First-principles data

hexagonal Au1 C1 Mo2 (space group P6_3/mmc, hexagonal), lattice parameters set to Nb2AuC values; HISS; calculated band gap: 0.00 eV
HgBiP (space group P3m1); HSE06; calculated band gap: 0.00 eV
monoclinic Br1 Cl3 K1 Na2 Tl1 (space group Pm, monoclinic), -3% (001) biaxial strain; LDA; calculated band gap: 3.22 eV
tetragonal Al2 Se2 Te1 (space group I4_1md, tetragonal), at p = 2 GPa; HSE06; calculated band gap: 3.27 eV
MgCd2HgSeTe3 (space group Cm); HISS+SOC; calculated band gap: 1.31 eV
rhombohedral double perovskite Ba2BiSbO6, (0001)-plane biaxial strain: +2%, cell clamped out of plane; HSE06; calculated band gap: 2.78 eV
tetragonal Pd1 Pt1 Rh1 Ta1 (space group I-4m2, tetragonal); LDA; calculated band gap: 0.00 eV
rhombohedral As3 B5 N2 (space group R3m, rhombohedral); r2SCAN; calculated band gap: 0.00 eV